Q: What does r2SCAN give for Hf3Ge (120) [P4_2/n]?
A: The work function is 3.76 eV.

Q: What does r2SCAN give for MnPt (102) [Pnma]?
A: The work function is 4.65 eV.

Q: What does r2SCAN give for CaGdPt2 (110) [P4/mmm]?
A: The work function is 3.09 eV.

Q: What does rev-vdW-DF2 give for Ta2NbS6 (20-1) [C2/m]?
A: The work function is 5.58 eV.

Q: What does r2SCAN give for NiAs-type VP (10-11) [P6_3/mmc]?
A: The work function is 4.09 eV.

Task: estimate the r2SCAN result for the (0001) surface of TaNb2C2HS [P-3m1].
Answer: work function 6.22 eV

Task: estimate the r2SCAN result for W2ReGa (001) [P4/nmm].
Answer: work function 3.56 eV

Q: What does r2SCAN give for AcAl2 (112) [I4_1/amd]?
A: The work function is 3.50 eV.

Q: What does r2SCAN give for CoNi2PtSi8 (111) [P4/mmm] (NM calculation)?
A: The work function is 4.77 eV.

Q: What does LDA give for the (211) surface of V2Re [I4/mmm]?
A: The work function is 4.36 eV.

Task: estimate the r2SCAN result for the (0001) surface of Zr2Au2C [P-3m1].
Answer: work function 3.53 eV

Task: estimate the r2SCAN result for ThNi2Si2 (103) [I4/mmm] (NM calculation).
Answer: work function 3.93 eV

Task: estimate the r2SCAN result for CaPt2Al2 (103) [I4/mmm].
Answer: work function 4.08 eV

Q: What does r2SCAN give for the (130) surface of CaZr2O4 [Cmcm]?
A: The work function is 2.55 eV.

Task: estimate the r2SCAN result for Ta2Ir5Pd (112) [P4/mmm].
Answer: work function 5.28 eV

Q: What does r2SCAN give for Y2O (0001) [P-3m1]?
A: The work function is 2.41 eV.